First-principles data

Compound & Symmetry & Method & Energy of formation [eV per atom] \\
\hline
HgPb2ZnS4 & P-42m & DFT (PBEsol) & -0.35 \\
TlCaN & P4/nmm & DFT (LDA) & -0.62 \\